Crystal, Space group, System, Functional, Remark, Result
alpha-cristobalite SiO₂ (101) surface carrying 4.9 × 10¹⁴ single silanols/cm², -, "band of the Si-O stretch of OH bonded to Si and Y (one mode per cell) at the reacting site after the step Y-O-H* + HfCl4 → Y-O-HfCl3* + HCl (earlier: YCp3 binds at O-H and loses Cp as CpH, then H2O replaces the grafted group's Cp with OH, releasing CpH (twice)), 1.6 nm² cell", r2SCAN+rVV10, "not checked against measurements; one OH had gained or lost an atom beforehand, which the equation doesn't show; the product may have lower forms", infrared intensity per cell for polarization perpendicular to the surface 17 km/mol
θ-aluminium oxide, -, "Si-vacancy pair (Si_{Al}–V_{Al}), charge -2, C2h symmetry, atom: the defect's Si, with 6 O as neighbours", r2SCAN, -, "ω_E (stiffest axis, all other atoms clamped) 646 cm^-1; Einstein-oscillator wavenumber ν̃_E for one atom vibrating along its second-stiffest axis in an otherwise rigid lattice 489 cm^-1; lowest vibrational wavenumber from the single-atom partial Hessian (all other atoms frozen) 423 cm^-1"
a single Ti adatom on Pt(111), -, unreacted with the surface, RPBE, the same calculation in r2SCAN+rVV10 missed its lab check, single-atom adsorption strength relative to the gas-phase atom (higher = more strongly bound) 6.32 eV
"a single Ag adatom on θ-TaN(0001), with a full layer of NH in the places of the next N", -, -, transition-state theory on r2SCAN+rVV10, "this method missed its lab check on barriers; the program warned about an electronic state; the slab's magnetism may be an artefact; an idealized termination; the prefactor is assumed, and may be tenfold off", k_hop per path along the easiest direction (T = 25 °C) 2.5e+11 s⁻¹
monoclinic hafnium dioxide, P2₁/c, "N-Ti pair (N_{O}–Ti_{Hf}), charge +2, spin 1/2, on the O site with 3 Hf at a mean 2.08 Å, about C1 symmetry, nucleus: O with 1 N at 1.37 Å, 2 Hf at 2.23 to 2.26 Å and 1 Ti at 2.26 Å, 1.37 Å from the atom with the most spin", HSE06, -, integrated p spin density inside the atomic PAW sphere 0.082 electrons
glassy Ga₂O₃, -, "O atom (neighbours Ga at 1.86 Å (which has 5 O), Ga at 1.86 Å (4 O), Ga at 1.89 Å (5 O)), defect-free, quenched sample 8, 1 eV broadening, energy scale calibrated to ZnO's measured peak", r2SCAN with half a core hole, not checked against measurements; a learned potential made the glass, peak absorption cross section at the oxygen K edge (1st peak out of 3) 1.04 Mb; oxygen K-edge photoabsorption cross section at peak 2 of 3 1.06 Mb; maximum cross-section of the 3rd of 3 peaks in the O K-edge absorption spectrum 1.00 Mb
β-ZrF4(-111), -, "reaction Zr(Me2amd)2* + F* + H(Me2amd)(g) → Zr(Me2amd)3* + HF(g) (Me2amd = N,N'-dimethylacetamidinate) at a top Zr atom (originally bonded to 6 F), 1.80 nm² cell", RPBE//r2SCAN+rVV10, not checked against measurements, ΔE_rxn for the ligand-uptake step 1.07 eV
amorphous TeO2, -, "reaction Te-O + NH3 → Te-NH2 + H-O of one molecule with one Te-O bond, at one 2.03 Å bond picked as typical, with the attacked Te bonded to 4 O, and the leaving O to 2 Te at an angle of 123° to the bond", transition-state theory on r2SCAN+rVV10, "not checked against measurements; a learned potential made the glass; other bonds change too; includes the molecule's move from another atom, where it may react more easily; the attacked bond doesn't fully break; no tunnelling or back reaction", pre-exponential factor including the ZPE term at 25 °C (log10 of the value in s⁻¹) 14.4; log10 of the rate constant in s⁻¹ from the pre-reaction complex at 400 °C -4.6; pre-exponential factor including the ZPE term at 400 °C (log10 of the value in s⁻¹) 13.3; log10 of the rate constant in s⁻¹ from the pre-reaction complex at 900 °C 2.7; pre-exponential factor including the ZPE term at 900 °C (log10 of the value in s⁻¹) 13.0
tantalum monophosphide, I4₁md, "free-standing (001) nanofilm (thickness 2.85 nm), 20 atomic layers, unlike faces with the top one Ta-terminated", r2SCAN, "magnetic here, unlike the bulk, perhaps spuriously; functionals differ widely on its moments", max. site magnetic moment 0.64 μB; min. on-site moment μ_min (negative if antiparallel to μ_max) -0.03 μB; net total of the atom-resolved magnetic moments (20-atom cell) 0.65 μB
otherwise clean Ge(001)-2×1, -, "reaction Ga(CH3)2* → GaCH3* + CH3* (decomposition of an adsorbed fragment; the group's CH3 moves to a surface Ge atom that is three or more bonds from its site, and its Ga atom bonds to a surface Ge atom that is bonded to its site) at neighbouring atoms of two dimers in one row (Ge-Ga(CH3)2 and Ge-CH3), 2.56 nm² cell", HSE06-D3(BJ)//r2SCAN+rVV10, r2SCAN+rVV10 missed its lab check on barriers; a lower path may exist; the surface rearranged as it relaxed, "forward reaction barrier, E_a,fwd 0.65 eV; reverse activation barrier E_a(rev) 1.10 eV"
rhombohedral LaAlO3, R-3c, "F on O's site next to N on O's site, in its lowest form at each charge", DD-r2SCAN, "rough, as the host's stress is far from linear; the supercell may bias an open shell's anisotropy; not checked against measurements", "lowest diagonal component of the elastic dipole tensor in its principal axes, for charge state +1 and a Fermi level at the valence band edge (positive if it swells the crystal) 1.6 eV; intermediate principal value of the elastic dipole tensor (positive = expansive) for charge state +1, Fermi level at the VBM 5.5 eV; largest principal value of the elastic dipole tensor in charge state +1 with the Fermi level at the VBM (positive for lattice expansion) 6.1 eV"
"CoCl₂* dissociation to CoCl* + Cl* over Si-precovered, Si-terminated CoSi₂(111) (16.1 adatoms/nm²)", -, 1.12 nm² cell, RPBE//rev-vdW-DF2, this method puts whole depositions too far uphill; it may split as it lands, reaction energy for separately adsorbed reactants and products -0.25 eV